crystal, symmetry, functional, theoretical energy band gap [eV]
BaAl2TiO6, "R32, no. 155", RPBE, 1.61